First-principles data

According to DFT-r2SCAN, KInS2 (R-3m, no. 166) has a ρ_calc of 3.77 g/cm³, a formation energy with respect to competing phases of 34 meV atom⁻¹ and a cohesive energy Ec of 3.42 eV/atom.

At the DFT-r2SCAN level, MnTi3N4 (I4/mmm) shows a ΔHf of -1.6 eV/atom.

At the DFT-r2SCAN level, Li2Ag2IrO4 (P42/m, no. 84) shows a calculated bandgap energy of 0.5 eV.

According to DD-r2SCANH with spin-orbit coupling, HfSiO4 (I41/amd) has a lowest direct band-to-band transition energy minus band gap in DD-r2SCANH of 0.40 eV.

At the DFT-r2SCAN level, UPd2Pb (Fm-3m, no. 225) shows a ΔHf of -0.4 eV/atom.

At the r2SCAN+U level, Cr3Ir4O14 (P42/mnm, no. 136) (remark: the magnetic order is undecided) shows a maximum local magnetic moment of 2.27 μ_B, a magnetization of 0.10 T, an abs(P(EF)) of 26 % and an energy gain of the FM state over the most stable alternative spin configuration of -46 meV per magnetic atom.

According to DFT-HSE06, KAg2VS4 (P2, no. 3) has a calculated bandgap energy of 1.6 eV.

At the r2SCAN+U level, Sr2VMoO6 (I4/m, no. 87) shows a maximum altermagnetic spin splitting of 0.24 eV, an average AM spin splitting of 0.064 eV and an energy gain of the most stable altermagnetic configuration over the lowest non-altermagnetic one of 25.1 meV per magnetic atom.